HSE06 predicts that the P(Si)–V(Si) pair in 4H-SiC (4H polytype, charge -2, spin 1/2, on the hexagonal site of Si and the quasi-cubic site of Si, about C1 symmetry, nucleus: C with 3 Si at 1.83 Å, with the most spin) has an isotropic ¹³C hyperfine coupling constant of 116 MHz, an axial component b of the carbon-13 hyperfine tensor (A∥ = a + 2b) of 57.3 MHz, an atomic spin population (Voronoi partitioning) of 0.657 electrons, a s-projected spin magnetization within the atom's PAW sphere of 0.027 electrons and a Np↑ − Np↓ in the atom's PAW sphere of 0.326 electrons.